Simulation summary

## c-elemental silicon, O substitutional (O(Si)), spin-polarized, total moment 1 μB at charge state +1 and 0 μB at charge state 0
DD-r²SCAN results
remark: it has rearranged away from the named sites; a lower electronic state was found; such values missed their lab check
vertical emission energy if radiative (electron capture at charge +1): 0.76 eV
vertical photoionization energy (hole release from charge +1): 0.39 eV

## monoclinic hafnium(IV) oxide (space group P21/c), Lu at the Hf position adjacent to an O vacancy (Lu(Hf)–V(O)), O site in a shell of 3 Hf, mean radius 2.08 Å, charge states 0 and -1 with net moments of 1 μB and 0 μB respectively
DD-r²SCAN results
remark: such values missed their lab check
vertical emission energy if radiative (electron capture at charge 0): 0.58 eV
vertical photoionization energy (electron release from charge -1): 2.54 eV